At the r2SCAN meta-GGA level, YMg3Zn8 (P3m1) shows an interband contribution to ε2 at 0.5 eV of 112, an interband contribution to ε2 at 0.75 eV of 76, an interband contribution to ε2 at 1 eV of 65, an interband contribution to ε2 at 1.25 eV of 49, an interband contribution to ε2 at 1.5 eV of 42 and an interband contribution to ε2 at 2 eV of 30.